First-principles data

DFT-PBEsol run on Zn2Ag2CaBa (space group P-3m1, No. 164) finished: mean atomic volume = 24.3 Å^3/atom
MACE-MPA-0 (machine-learned potential) run on PdIr2Fe (space group R3m, No. 160) finished: mean atomic volume = 14.0 Å^3/atom